Computed values

When interstitial F at the Σ9(221)[1-10] STGB in CsCl-type RuAl (1.25 solute atoms/nm²) is calculated with r2SCAN (remark: not checked against measurements), the E_seg at the most stable site vs. the same site type in bulk RuAl (negative if bound) is -2.68 eV.